gaseous Si(NMe2)2(OEt), name: bis(dimethylamido)(ethoxo)silicon by ωB97M-V//ωB97X-D3(BJ) → weight of the vertical-ionisation hole orbital outside the span of the occupied free-atom shells 5 %, rms radius of the hole orbital for vertical ionization 1.8 Å
non-crystalline In–Ga–Zn oxide with [In]:[Ga]:[Zn] = 1:2:1, Ga atom (with a share of the trapped electrons; neighbours O at 1.84, 1.84 and 1.89 Å; nearest metal In at 2.59 Å; 1.61 Å from the defect) at an O vacancy (charge 0; the missing O was bonded to 1 In, 1 Ga and 1 Zn; nearest metals Ga at 1.6 Å, Zn at 1.8 Å, In at 2.0 Å, Zn at 3.4 Å and Ga at 3.5 Å) by r2SCAN (remark: not checked against measurements; a learned potential made the glass; with the core hole its sign may differ) → Ga 1s BE shift (initial state only) vs. mean Ga BE of the defect-free film 0.02 eV, initial-state ΔBE(Ga 1s) vs. the same atom without the defect 0.45 eV
indium zinc oxide (amorphous, 1 In per 3 Zn), O atom (neighbours Zn at 2.00 Å (which has 5 O), In at 2.03 Å (5 O), In at 2.05 Å (4 O); 2.31 Å from the defect) at an O vacancy (charge +2; the missing O was bonded to 2 In and 2 Zn; nearest metals In at 2.1 Å, Zn at 2.6 Å, Zn at 2.6 Å, In at 2.7 Å and Zn at 3.2 Å), smeared by 1 eV, energy axis anchored to the peak position measured for ZnO by r2SCAN with half a core hole (remark: not checked against measurements; a learned potential made the glass; includes a lasting rearrangement of the glass) → O K-edge absorption cross section at the 1st of 4 peaks 0.74 Mb, X-ray absorption cross-section σ at the 2nd of 4 O K-edge peaks 0.78 Mb, O K-edge NEXAFS cross section at the 3rd of 4 maxima 1.00 Mb, photoabsorption cross-section σ at O K-edge peak 4 of 4 0.45 Mb
monoclinic ZrO2 in P21/c, La on Zr's site, charge +2, spin 3/2, about C1 symmetry, nucleus: O with 3 Zr at 2.14 to 2.20 Å, 1 La at 2.38 Å and 1 O at 2.39 Å, 2.39 Å from the atom with the most spin by r2SCAN on HSE06 geometries (remark: a lower, rearranged state exists; in a test radical the isotropic part was over 25% off the all-electron value) → a_iso(¹⁷O) -3.46 MHz, ¹⁷O dipolar hyperfine coupling T (A∥ = a_iso + 2T) -4.24 MHz
HfSiO4 in I41/amd, Mo on Hf's site, with the pure elements as reservoirs by HSE06 (remark: a hybrid suits this metal reservoir poorly; not checked against measurements) → formation energy at the VBM for charge state -4 31.35 eV
gaseous Ag(PH3), name: (phosphine)silver by binary-encounter-Bethe (BEB) theory on Hartree-Fock orbitals with an ωB97M-V threshold (remark: not checked against measurements; Hartree-Fock's electronic state may differ from DFT's) → σ_max (total electron-impact ionization) 10.1 Å², electron energy E_max at peak ionization cross section 64 eV
W(110) with adsorbed CH3CH(CH3)OH by rev-vdW-DF2 → shortest O–W bond length between adsorbate and surface 2.23 Å, adsorbate C–C bond length 1.51 Å, C–O bond length in the adsorbate 1.48 Å
amorphous InGaZnO4 with a surface OH concentration of 6.9 per nm², reaction O-SiH3* + H2O → O-SiH2(OH)* + H2 (co-reactant's ligand exchange; following O-H* + SiH3(NiPr2) → O-SiH3* + HNiPr2; the grafted Si is bonded to one O of the surface), surface cell area 1.16 nm² by r2SCAN+rVV10 (remark: one patch of a glass that a learned potential made) → Bader charge on the reacting Si atom in the transition state 3.05 e